DFT results

## monoclinic La₂H₂Te₂SeS (space group Pm)
rev-vdW-DF2 results
remark: doubtful: the cell and its end members may not have kept one structure
energy of mixing from LaHTeSe and LaHTeS in the Pm structure: 19.11 meV/atom